Simulation summary

r2SCAN gives an ultrathin sheet of GeS2 (in-plane uniaxial ε = +1.5%, ⊥ shortest lattice translation) an electron affinity of 4.21 eV. HSE06@PBE predicts that a sheet of Hf2Zr3S10 (+1.2% biaxial strain in its plane) has an electron affinity of 4.72 eV. LDA predicts that an ultrathin sheet of SnI2 (in the PbI2 lattice) has an electron affinity of 4.49 eV. PBE predicts that an ultrathin sheet of ZrSnS2Se2 (+3% equibiaxial in-plane strain) has an electron affinity of 5.74 eV. HSE06 predicts that an ultrathin sheet of GaTe has an electron affinity of 3.45 eV. HSE06 gives an ultrathin sheet of MnBiSbTe4 an electron affinity of 3.90 eV. LDA gives an ultrathin sheet of ZrSnS4 (in-plane uniaxial ε = +1%, ⊥ shortest lattice translation) an electron affinity of 6.52 eV. vdW-DF-cx gives an ultrathin sheet of HfZrTiSe6 (+2.4% equibiaxial in-plane strain) an electron affinity of 5.42 eV. HSE06@PBE gives an ultrathin sheet of InGaSSe (+0.75% equibiaxial in-plane strain) an electron affinity of 4.20 eV. PBEsol gives an ultrathin sheet of LiO4Br an electron affinity of 4.94 eV. HSE06 gives an ultrathin sheet of W2S3Se (remark: doubtful) an electron affinity of 3.89 eV. r2SCAN gives a sheet of ZnO an electron affinity of 3.07 eV.